Calculated properties

Calculations on Ir on Ga's site in β-Ga2O3 in C2/m (in its lowest form at each charge) with HSE06 hybrid DFT (remark: the supercell may bias an open shell's anisotropy; not checked against measurements) yield a formation energy change ΔE_form at the VBM for defect charge +1 and a -1.5% hydrostatic change in cell volume of 46 meV, a formation energy change ΔE_form at the VBM for defect charge +1 and a +1.5% hydrostatic change in cell volume of -43 meV, a formation enthalpy change of the defect in charge state +1 with -2% equibiaxial strain in the (001) plane, Fermi energy at the valence-band edge of 87 meV, a formation enthalpy change of the defect in charge state +1 with +2% equibiaxial strain in the (001) plane, Fermi energy at the valence-band edge of -1 meV, a change in defect formation energy at -1% strain under uniaxial stress along [100], charge state +1, Fermi level at the VBM of -5 meV and a change in defect formation energy at +1% strain under uniaxial stress along [100], charge state +1, Fermi level at the VBM of 8 meV.
Calculations on solid Fe(C5H4Cl)(C5H5) (C5H4Cl has SMILES Clc1cc[cH-]c1) (P21/c molecular crystal, primitive cell of 8 formula units, disorder represented by an ordered model) with r2SCAN+rVV10//rev-vdW-DF2 (remark: the same calculation in rev-vdW-DF2 missed its lab check on differences between like compounds) yield a vibrationless sublimation energy Δ_subE at 0 K of 89.4 kJ mol⁻¹ and a Δ_subH at 298 K (approximated by static Δ_subE − 2RT) of 84.4 kJ mol⁻¹.
Calculations on the recoil ejection of SiHCl2 from the surface of Si(110) surface capped with one H per outermost atom and then modified by adding HCl at an areal density of 3.2 nm⁻² (5.125 eV center-of-mass recoil of SiHCl2 along the outward normal, with its Si atom 1.43 Å below the highest atom and 1 Si-Si bond to the substrate, cell area 1.25 nm², T = 0 K, one trajectory) with r2SCAN molecular dynamics yield a SiHCl2 kinetic energy perpendicular to the surface at 18.39 fs of 4.39 eV, a SiHCl2 kinetic energy perpendicular to the surface at 35.99 fs of 3.40 eV, a SiHCl2 kinetic energy perpendicular to the surface at 55.79 fs of 2.45 eV, a SiHCl2 kinetic energy perpendicular to the surface at 82.19 fs of 1.51 eV and a SiHCl2 kinetic energy perpendicular to the surface at 117.39 fs of 0.64 eV.
With rev-vdW-DF2//r2SCAN+rVV10, we obtain for the etch step (*O)3SiF + CF2(g) → (*O)2SiF-CF2-*O (CF2 inserting into the Si-O back bond) on amorphous SiO2 surface with a coverage of 4.1 OH/nm² (initial Si coordination: F at 1.58, O at 1.60, O at 1.61, O at 1.63 Å, bond broken: 1.60 Å, lateral cell area 1.45 nm²) (remark: r2SCAN+rVV10 missed its lab check on barriers; one patch of a glass that a learned potential made; one site of one small amorphous model; the reference surface relaxed to a lower form; the surface is metastable, as it has a lower form) a forward barrier from the adsorbed state of 0.50 eV, a TS energy relative to isolated reactants of 0.36 eV, an energy barrier for the reverse reaction of 0.81 eV and an E_a,overall (largest value of later-state energy minus earlier-state energy) of 0.50 eV.